tetragonal BeOsSi [I4mm] | DFT-PBEsol | mean electron mass 0.52 electron masses
cubic HfAu2Zn [Fm-3m] | HISS | density of states within about 0.2 eV of the Fermi level 0.337 states/eV per atom | mean Fermi velocity 8.869 10⁵ m/s
SrAgBi [I41md], at 4 GPa | DFT-r2SCAN | lowest optical phonon at the zone centre (negative if imaginary) 20.56 cm⁻¹
tetragonal ScZr3Ge2 [P-4m2] | DFT-HSE06 | density of states within about 0.2 eV of the Fermi level 0.608 states/eV per atom
rhombohedral LaNiCuGa [R3m] | vdW-DF2 | density of states within about 0.2 eV of the Fermi level 0.711 states/eV per atom | mean Fermi velocity 3.835 10⁵ m/s
trigonal InGa3PSb3 [P3m1], uniaxial ε_[1-100] = -3%, ε⊥ = 0 | DFT-HSE06 | energy relative to the unstrained cell 7.859 meV/atom | uniaxial stress, positive in tension -3.086 GPa
tetragonal AlNbO4 [I-4m2] | LAK | volume 11.8 Å³ per atom
CaAu2AlS4 [I-42m] | DFT-HSE06 | density of states within about 0.2 eV of the Fermi level 0.234 states/eV per atom
Ti4C5 [I4/m] | DFT-PBEsol (remark: without LO-TO splitting) | top optical phonon 615 cm⁻¹
monoclinic Cu2CdSiS2Te2 [C2], uniaxial strain ∥ [001]: -2% | DFT-PBEsol (remark: without LO-TO splitting) | top optical phonon 462 cm⁻¹
orthorhombic HfTi2O [Cmmm] | MACE-MPA-0 (machine-learned potential) | shear modulus (Hill average) 82.57 GPa | Young's modulus (Hill average) 214.0 GPa | Poisson's ratio (Hill average) 0.296 | longitudinal speed of sound in a polycrystal 5.879 km/s | transverse speed of sound in a polycrystal 3.167 km/s | elastic Debye temperature 430.3 K
orthorhombic TaNb2Al9 [Fmmm] | WC | density of states within about 0.4 eV of the Fermi level 0.172 states/eV per atom
chalcopyrite MgGeAs2, under 3 GPa | Hartree-Fock (remark: without LO-TO splitting) | top optical phonon 323 cm⁻¹
Cs4SnPbSb4 [I222] | DSH | computed band gap 1.25 eV
tetragonal V7Ir [I4/mmm] | DFT-r2SCAN | density of states within about 0.2 eV of the Fermi level 0.882 states/eV per atom
rhombohedral ZrSn2S6 [R-3] | SCAN+rVV10 | energy of formation -0.88 eV per atom